Calculations on the (110) surface of PtNiAl2 (space group Fm-3m) (10.5 Å film) with DFT-LDA (remark: doubtful: it includes the strain energy of another functional's geometry) yield a surface energy of 1.59 J/m2.
Calculations on a 2D form of SnTiS3Se (space group Cm) (2-layer) with HSE06+D3(BJ) (remark: doubtful) yield an electron affinity of 6.31 eV.
With DFT (PBEsol), we obtain for Cu3Ag4Co (space group P3m1) a formation energy of 0.20 eV/atom.
With r2SCAN+SOC, we obtain for the (110) Ga5AgMg4 surface (space group P4/mmm) (slab thickness = 4.2 Å) (remark: doubtful: it includes the strain energy of another functional's geometry) a surface energy of 0.71 J/m2.
Calculations on substitutional aluminum on the sulfur site in CuY2S2Te2O14 (space group P-1) (1 out of 6) with EV93 yield a net spin moment of the cell of 0.006 μB and a largest spin moment on one atom of 0.000 μB.
With DFT (PBEsol), we obtain for the (10-10) Cu3Pd surface (space group P6_3/mmc) (slab thickness = 9.0 Å) a calculated band gap of 0.00 eV. Experimentally, bulk Cu3Pd (Fm-3m) has a band gap of 0 eV (a metal, no gap).
Calculations on a neutral Ra vacancy in RaMn2Bi2 (space group I4/mmm) (25-atom cell, from the pure elements) with r2SCAN meta-GGA (remark: doubtful: it includes the strain energy of another functional's geometry) yield a formation energy of 3.05 eV.
With DFT (PBEsol), we obtain for the (11-20) surface of CoPdSi4 (space group R-3m) (7.7 Å film) a surface energy of 1.50 J/m2.
With HSEsol, we obtain for Cu2CdSiS2Te2 (space group Fmm2) a calculated smallest direct gap of 1.189 eV.
With HSE06 hybrid DFT, we obtain for the (001) ZrCu2S3 surface (space group C2/m) (slab thickness = 12.8 Å) a surface energy of 0.35 J/m2.
Calculations on substitutional aluminum on the gallium site (14-fold site) in Ga3Co4Mn (space group R-3m) (1 out of 12) with r2SCAN meta-GGA yield a density of states within about 0.4 eV of the Fermi level of 0.577 states/eV per atom, a net spin moment of the cell of 21.97 μB and a largest spin moment on one atom of 3.175 μB.
With GFN1-xTB (tight binding), we obtain for AlGe13C2 (space group Cm) (pair in the middle configuration) a density of states within about 0.4 eV of the Fermi level of 0.180 states/eV per atom.
With HSE06 hybrid DFT, we obtain for a neutral missing boron atom in Na2B2Se7 (space group P-1) (44 atoms per supercell, pure elements as reference) a formation energy of 2.36 eV.
Calculations on substitutional manganese on the platinum site in CoPtO2 (space group R-3m) (1 out of 7) with MS1 (remark: doubtful: it includes the strain energy of another functional's geometry) yield a substitution energy of -1.67 eV.
With r2SCAN meta-GGA, we obtain for the (100) Rh2KP2 surface (space group I4/mmm) (slab thickness = 5.8 Å) a density of states within about 0.2 eV of the Fermi level of 0.694 states/eV per atom.
With r2SCAN+D3(BJ)-ATM, we obtain for a neutral missing phosphorus atom (site 3 of 4) in Al4CdP4Se (space group R3m) (simulation box of 40 atoms) (remark: doubtful: the moment doesn't fit the electron count, so bands are partly filled on this k-mesh) a net spin moment of the cell of 0.778 μB and a largest spin moment on one atom of 0.076 μB.